Simulation summary

| crystal | symmetry | case | method | result |
|---|---|---|---|---|
| MoTi | Pmmn | (100)-oriented surface, 4.4 Å thick | EAM (force field) | surface formation energy 1.73 J/m2 |
| AgCd2AlS4 | I-42m | - | HSE06 | calculated maximum bandgap in the neighbourhood of the Fermi energy 2.464 eV; calculated gap between the highest occupied and lowest unoccupied levels 2.464 eV |
| CoIrMn2Ni5 | Cm | - | PBEsol | E_form -0.01 eV per atom |
| Co5Ge3 | P6_3/mcm | - | PBEsol+DMFT | calculated band gap 0.00 eV |